{"compound": "LuSe5", "space_group": "Cmcm", "method": "TM", "density of states within about 0.4 eV of the Fermi level [states/eV per atom]": 0.478}
{"compound": "ordered Ga0.75Al0.25Te0.25Se0.75", "space_group": "P3m1", "system": "+1% (0001) biaxial strain", "method": "HSE06+D3", "computed band gap [eV]": 1.2}
{"compound": "YSc2O3", "space_group": "P-3m1", "method": "DFT (r2SCAN)", "density [g/cm³]": 5.216, "mean distance to the nearest neighbour [Å]": 2.237, "lattice constant a [Å]": 3.209, "lattice constant c [Å]": 8.096, "mean distance from the O site to its 6 nearest neighbours [Å]": 2.297}
{"compound": "KAlO2", "space_group": "Pbca", "system": "-1.6% biaxial strain in the (001) plane", "method": "DFT (r2SCAN)", "remark": "doubtful", "hole mass (harmonic mean over directions) [m_e]": 3.357}